Ba2Cu2HfSeS4 in C2/m by MACE-MPA-0 (machine-learned potential) => v$_t$ (polycrystal) 2.145 km/s, elastic Debye temperature θ$_D$ 247.8 K
Al1 H5 Tl2 in P4/mmm by PET-OMAD-S (machine-learned potential) (remark: without LO-TO splitting) => maximum zone-center phonon frequency (no LO-TO splitting) 1414 cm⁻¹